Computed values

Within DFT (PBE), Mg3In (Fm-3m) is found to have a frequency of the softest optical mode at the Brillouin-zone center of 113 cm-1 and a maximum phonon frequency ω_max at the Gamma point (no NAC) of 214 cm-1.